Within r2SCAN+rVV10, a-Ge38Sb29Se33 (remark: a learned potential made the glass) is found to have a gravimetric density of 5.320 g/cm³, a tensile modulus of 34.7 GPa, an average coordination number of 3.11, a mean nearest-neighbour bond distance of 2.598 angstrom and a formation energy of -0.0182 eV atom⁻¹.
a-Ga15Sb41Si13Te31 was studied in r2SCAN+rVV10 (remark: a learned potential made the glass), where its gravimetric density equals 5.450 g/cm³, its tensile modulus equals 32.0 GPa, its average coordination number equals 3.17 and its formation energy equals -0.00113 eV atom⁻¹.
a-Hf0.71Al0.17Si0.12O1.915 was studied in r2SCAN+rVV10 (remark: a learned potential made the glass), where its gravimetric density equals 7.743 g/cm³, its tensile modulus equals 132 GPa, its average coordination number of the cations equals 5.78, its mean nearest-neighbour bond distance equals 2.025 angstrom and its formation energy equals -3.54 eV atom⁻¹.
amorphous Ge38As31Te31 was studied in r2SCAN+rVV10 (remark: a learned potential made the glass), where its gravimetric density equals 5.263 g/cm³, its tensile modulus equals 32.1 GPa, its average coordination number equals 3.10, its mean nearest-neighbour bond distance equals 2.574 angstrom and its formation energy equals 0.0873 eV atom⁻¹.
Within r2SCAN+rVV10, a-Si0.56Al0.17Zn0.15Na0.12O1.585 (remark: a learned potential made the glass) is found to have a gravimetric density of 2.681 g/cm³, a tensile modulus of 66.0 GPa, an average coordination number of the cations of 4.22, a mean nearest-neighbour bond distance of 1.834 angstrom and a formation energy of -2.80 eV atom⁻¹.
Within r2SCAN+rVV10, a-As28Ge41S31 (remark: a learned potential made the glass) is found to have a gravimetric density of 4.190 g/cm³, a tensile modulus of 41.0 GPa, an average coordination number of 3.11, a mean nearest-neighbour bond distance of 2.406 angstrom and a formation energy of -0.0522 eV atom⁻¹.
amorphous Al31Si25Ti25B19 oxide was studied in r2SCAN+rVV10 (remark: a learned potential made the glass), where its gravimetric density equals 2.798 g/cm³, its tensile modulus equals 84.6 GPa, its average coordination number of the cations equals 4.26, its mean nearest-neighbour bond distance equals 1.730 angstrom and its formation energy equals -3.01 eV atom⁻¹.
a-In0.5Sn0.29Zn0.21O1.54 was studied in r2SCAN+rVV10 (remark: a learned potential made the glass), where its gravimetric density equals 6.660 g/cm³, its tensile modulus equals 119 GPa, its average coordination number of the cations equals 5.45, its mean nearest-neighbour bond distance equals 2.103 angstrom and its formation energy equals -1.75 eV atom⁻¹.
a-Si0.72Ba0.28O1.72 was studied in r2SCAN+rVV10 (remark: a learned potential made the glass), where its gravimetric density equals 3.474 g/cm³, its tensile modulus equals 58.6 GPa, its average coordination number of the cations equals 5.00, its mean nearest-neighbour bond distance equals 2.137 angstrom and its formation energy equals -3.10 eV atom⁻¹.
amorphous Bi55Nb21Te24 oxide was studied in r2SCAN+rVV10 (remark: a learned potential made the glass), where its gravimetric density equals 7.081 g/cm³, its tensile modulus equals 50.7 GPa, its average coordination number of the cations equals 5.29, its mean nearest-neighbour bond distance equals 2.189 angstrom and its formation energy equals -1.70 eV atom⁻¹.
Within a learned potential, a-Si0.39Y0.39Ta0.22O1.915 is found to have a specific mass of 4.809 g/cm³, a number density n of 72.72 atoms/nm³ and an average coordination number of the cations of 5.421.
amorphous La51Ti27Al22 oxide was studied in r2SCAN+rVV10 (remark: a learned potential made the glass), where its gravimetric density equals 5.172 g/cm³, its tensile modulus equals 95.2 GPa, its average coordination number of the cations equals 6.03, its mean nearest-neighbour bond distance equals 2.255 angstrom and its formation energy equals -3.56 eV atom⁻¹.